L10 NbIr(101)/cubic TiN(100) interface by r2SCAN+rVV10 => work of separation 3.12 J/m², shortest distance across 2.17 Å, contact potential 1.48 eV
trigonal Ag2F(10-10)/trigonal Si3N4(10-10) interface by r2SCAN+rVV10 (remark: this method failed a lab check: work of separation) => work of separation 2.05 J/m²
F-43m AlSb(111)B on P-3m1 BaMg2As2(0001), fit 2 by r2SCAN+rVV10 => work of separation 1.08 J/m², shortest distance across 2.34 Å, interface dipole 0.395 eV
orthorhombic Rb2Se3(010)/cubic Si(110) interface, fit 4 by r2SCAN+rVV10 => work of separation 0.979 J/m², shortest distance across 2.37 Å, interface dipole -2.44 eV
monoclinic MoO2(010)/TiSi2(010) [Fddd] interface by r2SCAN+rVV10 => work of separation 2.24 J/m², shortest distance across 1.73 Å, contact potential 1.77 eV
F-43m NbRuSb(110) on Fm-3m CaSe(100) by r2SCAN+rVV10 => work of separation 0.932 J/m², shortest distance across 2.81 Å, interface dipole 1.14 eV
P-3m1 BaMg2P2(10-11) on I-42d CuInS2(103) by r2SCAN+rVV10 => work of separation 0.982 J/m², shortest distance across 2.23 Å, interface dipole -2.79 eV
zinc-blende ZnTe(110)/hexagonal LiO(11-20) interface by r2SCAN+rVV10 => work of separation 0.518 J/m², shortest distance across 2.02 Å, interface dipole 1.55 eV
CsCl-type YbIn(110)/cubic CoSi2(110) interface by r2SCAN+rVV10 => work of separation 2.98 J/m², shortest distance across 2.74 Å, contact potential -1.33 eV
cubic ScNiSb(100)/cubic SrTiO3(100) interface by r2SCAN+rVV10 => work of separation 1.64 J/m², shortest distance across 1.83 Å, interface dipole 0.0529 eV
hexagonal Hf2S(10-10)/orthorhombic Te2SO7(010) interface by r2SCAN+rVV10 (remark: this method failed a lab check: work of separation) => work of separation 0.864 J/m²
monoclinic Ta6S(10-1)/bcc Cs(110) interface by r2SCAN+rVV10 => work of separation 0.822 J/m², shortest distance across 3.52 Å, contact potential 1.84 eV
P-3m1 ZrS2(0001) on P63/mmc BN(0001), fit 2 by r2SCAN+rVV10 => work of separation 0.299 J/m², shortest distance across 3.34 Å, interface dipole 0.259 eV
R-3m Bi(0001) on Fm-3m DyH2(111) by r2SCAN+rVV10 => work of separation 0.644 J/m², shortest distance across 2.84 Å, contact potential 0.928 eV
hexagonal Ti(0001)/δ-Ni2Si(100) interface by r2SCAN+rVV10 => work of separation 4.86 J/m², shortest distance across 2.31 Å, contact potential 0.103 eV
P63/mmc BN(0001) on Fm-3m Mg2Sn(111) by r2SCAN+rVV10 => work of separation 0.377 J/m², shortest distance across 2.62 Å, interface dipole -1.19 eV
δ-Ni2Si(001)/β-TeO3(10-11) interface by r2SCAN+rVV10 (remark: this method failed a lab check: work of separation) => work of separation 3.67 J/m²
I41/amd Sn(100) on Pm-3m PrMg(100) by r2SCAN+rVV10 => work of separation 2.09 J/m², shortest distance across 2.86 Å, contact potential 1.54 eV
tetragonal HfO2(001)/cubic GaAs(100) interface by r2SCAN+rVV10 => work of separation 0.512 J/m², shortest distance across 1.98 Å, interface dipole -0.424 eV
monoclinic Ga2O3(100)/cubic InAs(100) interface by r2SCAN+rVV10 => work of separation 0.646 J/m², shortest distance across 2.24 Å, interface dipole 0.152 eV
trigonal Sb2Te(0001)/cubic Mo3Si(111) interface by r2SCAN+rVV10 => work of separation 2.76 J/m², shortest distance across 2.71 Å, contact potential 0.750 eV
fcc Cu(100)/rhombohedral CaMgC2O6(10-14) interface by r2SCAN+rVV10 (remark: this method failed a lab check: work of separation) => work of separation 0.588 J/m²
spinel MgSc2S4(100)/monoclinic BiVO4(010) interface by r2SCAN+rVV10 => work of separation 1.10 J/m², shortest distance across 2.04 Å, interface dipole 1.22 eV
monoclinic Co2Al9(001)/cubic LaPd3(100) interface, fit 2 by r2SCAN+rVV10 => work of separation 4.67 J/m², shortest distance across 2.53 Å, contact potential -0.768 eV